DFT results

A (11-20) slab of SrMgSe2 (R-3m, rhombohedral) (thickness t = 10.3 Å) was studied in DFT (LDA), where its ionisation energy equals 4.46 eV. Within rev-vdW-DF2, a sheet of HfSeHBr (R3m) (3 layers) (remark: doubtful) is found to have an ionisation energy of 6.34 eV. Within DFT (PBEsol), the (010) surface of ScVO4 (P2/c) (15.6 Å film) is found to have an ionisation energy of 7.60 eV. The (10-10) surface of SiSn (P-3m1) (7.3 Å film, hydrogen-capped) was studied in hybrid DFT (HSE06), where its ionisation energy equals 4.96 eV. Within DFT (r2SCAN), a (110) slab of Cs5AgBr4 (I4/mmm, tetragonal) (thickness t = 3.6 Å) is found to have an ionisation energy of 3.63 eV. Within hybrid DFT (HSE06), a (010) slab of Ba4SbBr5 (C2/m, monoclinic) (thickness t = 7.4 Å) is found to have an ionisation energy of 3.40 eV. Within DFT (r2SCAN), a (010) slab of SrCuMnSe3 (P21/m, monoclinic) (thickness t = 3.9 Å) is found to have an ionisation energy of 5.02 eV. Within DFT (r2SCAN), a (001) slab of Pb2CdS3 (Immm, orthorhombic) (thickness t = 12.1 Å) is found to have an ionisation energy of 4.74 eV. Within HSE12+SOC, a sheet of SnPt3S4Se4 (Cm) (2 layers) (remark: doubtful) is found to have an ionisation energy of 6.33 eV. Within optB88-vdW, a (11-20) slab of BaSrNCl (R3m, rhombohedral) (thickness t = 11.8 Å) is found to have an ionisation energy of 2.75 eV. A (100) slab of PbB2Se4 (I422, tetragonal) (thickness t = 3.7 Å) was studied in DFT (r2SCAN), where its ionisation energy equals 5.43 eV. Within rVV10, an isolated sheet of InRhF6 (C2/m, monoclinic) (2 ML) is found to have an ionisation energy of 7.52 eV. Within DFT (PBEsol), the (100) surface of RbMgBi (P4/nmm) (7.4 Å film) is found to have an ionisation energy of 3.47 eV. A (100) slab of Zn5S2Te3 (I-4m2, tetragonal) (thickness t = 8.2 Å) was studied in DFT (r2SCAN), where its ionisation energy equals 5.38 eV. Within HSEsol, the (110) surface of PbClBr (Pnma) (3.9 Å film) is found to have an ionisation energy of 7.63 eV. Within DFT (PBEsol), a (11-20) slab of Mg2Pb3S4Se (R-3m, rhombohedral) (thickness t = 8.0 Å) (remark: doubtful: the cells may differ in a second way, such as a distortion that only some of them made, so their differences needn't come from the stated change) is found to have an ionisation energy of 5.00 eV. Within DFT (r2SCAN), a (11-20) slab of LaPtSbO6 (P312, trigonal) (thickness t = 5.3 Å) is found to have an ionisation energy of 6.41 eV. Within r2SCAN+SOC, a (001) slab of Sn3Ge4 (C2/m, monoclinic) (d_slab = 12.8 Å, hydrogen termination) is found to have an ionisation energy of 4.48 eV. Within HSE12s, the (001) surface of Li2O (Pnma) (11.7 Å film) is found to have an ionisation energy of 4.93 eV. Within r2SCAN+D3(BJ), an isolated sheet of InSbS2Se (P21/m, monoclinic) (2 ML) is found to have an ionisation energy of 5.98 eV. A (100) slab of Si3C2Ge (Pmn21, orthorhombic) (thickness t = 9.3 Å) was studied in DFT (r2SCAN), where its ionisation energy equals 5.08 eV. Within DFT (r2SCAN), a (010) slab of Sr5CaO6 (C2/m, monoclinic) (thickness t = 10.8 Å) is found to have an ionisation energy of 3.15 eV. Within hybrid DFT (HSE06), a (010) slab of In4GaAs4Sb (Cm, monoclinic) (thickness t = 4.3 Å) is found to have an ionisation energy of 5.43 eV. The (001) surface of ThCl4 (I41/a) (12.8 Å film) was studied in DFT (r2SCAN), where its ionisation energy equals 8.72 eV.